First-principles data

r2SCAN+rVV10 gives monoclinic S1 Se1 Zr1 (C2/m) a direction-averaged hole mass m_h (harmonic mean) of 0.452 mₑ.

DFT-r2SCAN predicts that tetragonal Al2 Ba1 Nb2 O12 Pb3 (I4mm) (remark: doubtful) has a direction-averaged hole mass m_h (harmonic mean) of 0.941 mₑ.

DFT-PBE gives monoclinic Al3 As1 Ga1 P3 (Cm) (+2% biaxial strain in the (001) plane, other dimensions held) a direction-averaged hole mass m_h (harmonic mean) of 0.261 mₑ.

DFT-PBE gives cubic F6 K1 Na2 Tl1 (Fm-3m) a direction-averaged hole mass m_h (harmonic mean) of 1.852 mₑ.

DFT-PBEsol gives SiP2O7 (P63/m) (+1% biaxial strain in the (0001) plane) (remark: doubtful) a direction-averaged hole mass m_h (harmonic mean) of 1.855 mₑ.

DFT-r2SCAN gives hexagonal NaScF4 (sodium tetrafluoroscandate) (P-6) (remark: doubtful) a direction-averaged hole mass m_h (harmonic mean) of 5.748 mₑ.

DFT-PBEsol gives orthorhombic Ga1 N6 Y5 (Amm2) a direction-averaged hole mass m_h (harmonic mean) of 0.347 mₑ.

DFT-PBE predicts that orthorhombic K1 O6 Sc1 Sn2 (Pmm2) (+1.5% biaxial strain in the (010) plane) (remark: doubtful) has a direction-averaged hole mass m_h (harmonic mean) of 3.284 mₑ.

DFT-r2SCAN gives cubic O6 Pb1 Sr2 Zr1 (Fm-3m) (at 2.5 GPa) (remark: doubtful) a direction-averaged hole mass m_h (harmonic mean) of 1.278 mₑ.

DFT-r2SCAN predicts that orthorhombic As2 Ga2 In3 P3 (Imm2) has a direction-averaged hole mass m_h (harmonic mean) of 0.139 mₑ.

LDA+U gives monoclinic O9 Pb3 Sn2 Ti1 (Pm) (remark: doubtful) a direction-averaged hole mass m_h (harmonic mean) of 0.815 mₑ.

PW91 predicts that a sheet of CuAlTe2 (+6% uniaxial strain in its plane, at right angles to a shortest lattice vector, other dimensions held) has a direction-averaged hole mass m_h (harmonic mean) of 0.406 mₑ and a strain energy per atom of 22.73 meV atom⁻¹.